{"compound": "Al3PAsSb", "space_group": "Cm, #8", "method": "PBEsol", "volume [Å^3/atom]": 23.9}
{"compound": "ThPt3", "space_group": "P63/mmc", "method": "PBEsol", "volume [Å^3/atom]": 18.3}